Crystal & Space group & Method & Alloy formation enthalpy from the P$\bar{3}$ parent compounds Ca$_2$OsO$_6$ and Ba$_2$OsO$_6$ [meV/atom] \\
\hline
Ba1 Ca1 O6 Os1 & P3 & RPA@r2SCAN & 40.12 \\